According to r2SCAN, DyFe6Sn6 (Cmcm) has an electronic DOS at the Fermi energy of 0.36 per eV per atom.
At the r2SCAN level, RhTe (rhodium monotelluride) (P2_1/c) shows an electronic DOS at the Fermi energy of 0.47 per eV per atom.
At the r2SCAN level, La3Mg3PdIn2 (P-62m) shows an electronic DOS at the Fermi energy of 0.84 per eV per atom.
According to r2SCAN, Zn4InAs3 (R-3m) has an electronic DOS at the Fermi energy of 0.11 per eV per atom.
At the r2SCAN level, Y2Au2In3 (C2/m) shows an electronic DOS at the Fermi energy of 0.41 per eV per atom.
According to r2SCAN, YAuIn2 (I4/mmm) has an electronic DOS at the Fermi energy of 0.33 per eV per atom.
According to r2SCAN, ScAl5 (Cmmm) has an electronic DOS at the Fermi energy of 0.33 per eV per atom.
At the r2SCAN level, Zr4NiGa (I422) shows an electronic DOS at the Fermi energy of 1.13 per eV per atom.
According to r²SCAN+rVV10, La4Ag5Sb7 (I-42m) has an electronic DOS at the Fermi energy of 0.16 per eV per atom.
According to r2SCAN, B2 lead monosulfide has an electronic DOS at the Fermi energy of 0.18 per eV per atom.
According to r2SCAN, SrMg2Ag2 (I4/mmm) has an electronic DOS at the Fermi energy of 0.52 per eV per atom.
At the r2SCAN level, Rh2Pd3Pt3 (Pmmm) shows an electronic DOS at the Fermi energy of 1.32 per eV per atom.
According to r2SCAN, CaLa2Sn5 (Cmcm) has an electronic DOS at the Fermi energy of 0.46 per eV per atom.
According to r2SCAN, Ti6Ge2As (P-62m) has an electronic DOS at the Fermi energy of 0.36 per eV per atom.
At the r2SCAN level, Ti2MoCo6Ni3 (R3m) shows an electronic DOS at the Fermi energy of 0.50 per eV per atom.
According to r2SCAN, Ag3Zn4Al2 (C2/m) has an electronic DOS at the Fermi energy of 0.28 per eV per atom.
According to r2SCAN, PdAgAu (I4mm) has an electronic DOS at the Fermi energy of 0.36 per eV per atom.
According to r2SCAN, Ti2IrPd2PtAl2 (P-4m2) has an electronic DOS at the Fermi energy of 0.73 per eV per atom.
According to r2SCAN, BaNi12B6 (R-3m) has an electronic DOS at the Fermi energy of 0.47 per eV per atom.
According to r2SCAN, Ca6Rh2Ag (Immm) has an electronic DOS at the Fermi energy of 0.50 per eV per atom.
According to r2SCAN, Ba3Ag4Zn4 (Immm) has an electronic DOS at the Fermi energy of 0.58 per eV per atom.
At the r2SCAN level, Fe2SbSe3 (Pm) shows an electronic DOS at the Fermi energy of 0.56 per eV per atom.
According to r2SCAN, SrCu9Al4 (I4/mcm) has an electronic DOS at the Fermi energy of 0.41 per eV per atom.
At the r2SCAN level, Ac2H5 (I4_1/amd) shows an electronic DOS at the Fermi energy of 0.13 per eV per atom.